Compound, Symmetry, System, Method, Remark, Result
(100) Sc2ZrO surface, "Cmmm, orthorhombic", 7.2 Å film, LDA, -, calculated E_gap 0.00 eV
(10-11) calcium titanium trioxide surface, "R-3, rhombohedral", 4.4 Å film, HSE06, -, IP 5.94 eV
δ-AuSn, -, -, rMS-RPBEl, -, electronic density of states near the Fermi level (within about 0.4 eV) 0.336 states/eV per atom
Zr2TaSiC4, "P3m1, trigonal", "Ga-on-Si substitution, 1 in 4", HSE06, doubtful: it includes the strain energy of another functional's geometry, ΔE_sub 0.00 eV